Computed values

[r2SCAN+rVV10] Ba2CdS2I2 (I4/mmm): average QTAIM atomic volume of Ba = 28.2 Å3, average QTAIM atomic volume of Cd = 16.6 Å3, average QTAIM atomic volume of S = 27.9 Å3, average QTAIM atomic volume of I = 50.8 Å3
[r2SCAN+rVV10 shifted to the HSE06 gap] Rb2Y2NpS6 (C2/m): direct absorption edge (α = 1 μm⁻¹) = 3.23 eV, calculated onset–gap separation (E_onset − E_gap) = 0.18 eV, direct absorption edge (α = 10 μm⁻¹) = 4.03 eV, direct absorption coefficient at 589 nm = 0.00 per μm, maximum theoretical PV efficiency for a 0.5-micrometer-thick absorber (direct absorption only) = 1.6 %
[r2SCAN] MnPdAuAl (F-43m): DOS at EF with SOC = 0.36 per eV per atom
[r2SCAN] La2Ni2Ge2C (C2/m): formation enthalpy = -0.60 eV atom⁻¹